With transition-state theory on optB88-vdW//r2SCAN+rVV10 (no better than guessing on published processes), we obtain for the initial uptake of bis(2,4-dimethylpentadienyl)ruthenium after the inhibitor acetic acid (100 Pa; a full layer wherever it stays) on pristine Ru(0001) compared with an amorphous Si3N4 surface carrying 4.3 NH2 and 4.3 NH groups per nm² (precursor supplied at 10 Pa) (remark: r2SCAN+rVV10 missed its lab check on sticking probabilities; first steps on ideal surfaces, not a film's selectivity; one patch of a glass that a learned potential made; the slab has a lower form; this approach missed its lab check on selectivity; uptake on Ru(0001) is rough; uptake on Si3N4 is rough) a log10 of the uptake rate ratio of Ru(0001) to Si3N4 at 150 °C of -16.8, a log10 of the uptake rate ratio of Ru(0001) to Si3N4 at 250 °C of -13.7 and a log10 of the uptake rate ratio of Ru(0001) to Si3N4 at 350 °C of -11.6.